Calculated properties

DFT-PBEsol gives rhombohedral LaYGa$_2$O$_6$ (R32, #155) (remark: doubtful: the cell and its end members may not have kept one structure) an energy of mixing from LaGaO3 and YGaO3 in the R-3c structure of 9.785 meV/atom.